Computed values

- NiAl (CsCl structure) Σ3 (111)[1$\bar{1}$0] STGB containing Si substituted for Ni, boundary loaded with 1.76 solute atoms per nm²: PBEsol (remark: not checked against measurements) ΔE$_{seg}$, most stable site, referenced to the like site in bulk NiAl (negative for binding) -1.22 eV